Simulation summary

Ti5AlSb3 (Pnma) by r²SCAN -> bulk modulus B0 104 GPa